{"formula": "NbW3", "sg": "No. 10", "xc": "GGA-PBEsol", "average distance from the W site to its 8 nearest neighbors [Å]": 2.752}
{"formula": "W4Se3Te5", "sg": "Pm", "xc": "r2SCAN+D3(BJ)", "average distance from the W site to its 8 nearest neighbors [Å]": 2.730}
{"formula": "WNiSi4", "sg": "C2/m", "xc": "GGA-PBE", "average distance from the W site to its 8 nearest neighbors [Å]": 2.580}